Calculated properties

Crystal & Space group & Theory & Result \\
\hline
CaLa2O6Pb & P21/c & r2SCAN meta-GGA & crystallographic density Dx 6.87 g/cm³; decomposition energy (negative if stable) 10 meV/atom; energy of cohesion 5.82 eV/atom \\
AlCuF6 & R32 & DFT (PBE) & crystallographic density Dx 3.57 g/cm³; decomposition energy (negative if stable) 35 meV/atom; energy of cohesion 4.13 eV/atom; DOS at the Fermi level 0.09 per eV per atom \\